Crystal, Symmetry, Functional, Result
La10Sn3Te3, #189, r2SCAN, La 5d orbital occupancy per atom 2.2; occupied La 5d band centre relative to EF -1.58 eV; La 4f orbital occupancy per atom 0.1; occupied La 4f band centre relative to EF -1.40 eV; Sn 5s orbital occupancy per atom 1.3; occupied Sn 5s band centre relative to EF -7.03 eV
La5Au3, #12, r2SCAN, La 5d orbital occupancy per atom 2.3; occupied La 5d band centre relative to EF -1.61 eV; La 4f orbital occupancy per atom 0.1; occupied La 4f band centre relative to EF -1.63 eV; Au 5d orbital occupancy per atom 9.5; occupied Au 5d band centre relative to EF -4.98 eV
LuMn4Al8, #139, r2SCAN, Al 3p orbital occupancy per atom 2.3; occupied Al 3p band centre relative to EF -3.70 eV
Ca2MnB10, #55, r2SCAN, Mn 3d orbital occupancy per atom 5.5; occupied Mn 3d band centre relative to EF -3.16 eV; B 2p orbital occupancy per atom 2.6; occupied B 2p band centre relative to EF -4.43 eV
C5H9N9O2S, #2, r2SCAN+rVV10, N 2p orbital occupancy per atom 3.3; occupied N 2p band center relative to the valence band maximum -4.71 eV; S 3p orbital occupancy per atom 2.7; occupied S 3p band center relative to the valence band maximum -4.22 eV
Mg12RhZn6, #148, r2SCAN, Rh 4d orbital occupancy per atom 8.9; occupied Rh 4d band centre relative to EF -2.54 eV; Zn 3d orbital occupancy per atom 10; occupied Zn 3d band centre relative to EF -7.63 eV
C14H19N2O2, #9, r2SCAN+rVV10, N 2p orbital occupancy per atom 3.2; occupied N 2p band center relative to the valence band maximum -6.54 eV
AgS2, #13, r2SCAN, Ag 4d orbital occupancy per atom 9.7; occupied Ag 4d band centre relative to EF -4.37 eV; S 3p orbital occupancy per atom 4.4; occupied S 3p band centre relative to EF -3.89 eV